First-principles data

Task: estimate the r2SCAN+rVV10 result for the 8-formula-unit CaTiO₃ perovskite supercell with 1 Na substituted for Ca and 1 Ta for Ti (one quasi-random cell, stress-free, space group P1) (remark: not checked against measurements).
Answer: effective coordination number of Na 7.3, largest displacement of Na from its ideal site 0.09 Å, mean bond length of Ti 1.951 Å, shortest bond of Ti 1.844 Å, effective coordination number of Ti 5.9 and largest displacement of Ti from its ideal site 0.11 Å